4H-silicon carbide, fluorine interstitial defect complexed with a chlorine-for-carbon substitution, 4H polytype, charge -1, spin 1/2, on the hexagonal site of C, about C1 symmetry, nucleus: C with 4 Si at 1.88 to 1.90 Å, 4.4 Å from the atom with the most spin by r2SCAN on HSE06 geometries (remark: in a test radical the isotropic part was over 25% off the all-electron value) → A_iso(¹³C) 20.1 MHz, dipolar part of the ¹³C hyperfine interaction, (A∥ − A_iso)/2 1.71 MHz
C [Fd-3m], vanadium (V, which isn't a vacancy) on C's site, charge -1, spin 1, about Td symmetry, nucleus: C with 4 C at 1.54 Å, 3.56 Å from the atom with the most spin, mean of 6 alike by r2SCAN on HSE06 geometries (remark: in a test radical the isotropic part was over 25% off the all-electron value) → A_iso(¹³C) 0.00 MHz, dipolar part of the ¹³C hyperfine interaction, (A∥ − A_iso)/2 0.45 MHz